When the Ge_{Ga}–Mn_{Ga} pair in GaN (charge +1, spin 2, about C1 symmetry, nucleus: Ga with 4 N at 1.94 to 1.97 Å, 3.18 Å from the atom with the most spin) is calculated with DD-PBE0 on HSE06 geometries, the quadrupole coupling eQVzz/h of ⁶⁹Ga is 8.48 MHz and the net spin on the atom (in its Voronoi cell) is 0.011 electrons.